Simulation summary

YCo3AlSi (P6/mmm) was studied in DFT (PBEsol) (remark: doubtful: it includes the strain energy of another functional's geometry), where its energy relative to the P63/mmc order equals -19.05 meV/atom. CrWN2 (P3m1) (P3m1 configuration, 6% heteroatomic pairs) was studied in DFT (PBE) (remark: doubtful), where its energy relative to the P63/mmc order equals 56.88 meV/atom. LiNbS2 (P-3m1) was studied in DFT-LDA (remark: doubtful: it includes the strain energy of another functional's geometry), where its energy relative to the P63/mmc order equals 289.9 meV/atom. Within DFT-LDA, TiMoN2 (P3m1) (remark: doubtful: it includes the strain energy of another functional's geometry) is found to have an energy relative to the P63/mmc order of -2.180 meV/atom.